{"formula": "IrPtSb3(01-15) surface", "sg": "R-3", "xc": "r²SCAN", "work function φ [eV]": 4.75}
{"formula": "Au2In2Mo9Se11", "sg": "C2/c", "xc": "HSE", "theoretical band gap E_g [eV]": 1.34}
{"formula": "RuP4", "sg": "P2_1/c", "case": "temperature: 600, bands: hse06, carriers: holes, doping: 19", "xc": "phonons at Γ and the response to a field (r2SCAN)", "relative permittivity ε_r (static, AMSET input)": 19.0, "effective PO phonon energy ħω_PO [meV]": 39}
{"formula": "GeSb2Te", "sg": "R3m", "xc": "r2SCAN+rVV10", "atomic volume [Å³/atom]": 29.8}
{"formula": "YPtAsO6", "sg": "P312", "xc": "r²SCAN", "rigidity modulus [GPa]": 80, "modulus of elasticity [GPa]": 209}
{"formula": "TiIr2Be", "sg": "Fm-3m", "case": "gap: HSE06, wavelength: 365, period: 100, width: 30, height: 150", "xc": "Meep, on PBEsol", "wire-grid extinction ratio (ER) at λ = 365 nm [dB]": 50.8, "optical transmission through the wire-grid polarizer (WGP) at 365 nm [%]": 55}
{"formula": "LiCu4B10C10N10I5", "sg": "P1", "xc": "r2SCAN+rVV10", "ΔH_f [eV per atom]": -0.77}
{"formula": "MoH2", "sg": "Fm-3m", "case": "spin-orbit: if heavy", "xc": "anisotropic Eliashberg theory in r2SCAN", "anisotropic Migdal–Eliashberg critical temperature T_c (r²SCAN, SOC-corrected where applicable) [K]": 12.6}